[HSE06 on r2SCAN+rVV10 geometries] unsupported 6-cation-layer HfO2 (100) slab cleaved from the antipolar Pbca phase, 3 adsorbed H2O per face per 26 Å² surface unit cell, indices based on a 10.0 × 5.2 × 5.0 Å unit cell (remark: not checked against measurements; some molecules are loosely bound and turn easily; sensitive to the arrangement of H; the k-mesh can miss a band edge): bulk-referenced electron affinity (average of the two surfaces) = 2.62 eV